DFT results

When the V<sub>Ga</sub><sup>0</sup> defect (site 1 of 3) in Ba<sub>2</sub>Zn<sub>3</sub>Ga<sub>4</sub>Sn (No. 115) (supercell size: 30 atoms, reference: pure elements) is calculated with HSE06 (remark: doubtful: it includes the strain energy of another functional's geometry), the formation energy is 0.99 eV. When Ba<sub>6</sub>HfO<sub>8</sub> (No. 225) is calculated with PBEsol, the calculated E<sub>g</sub> is 2.56 eV.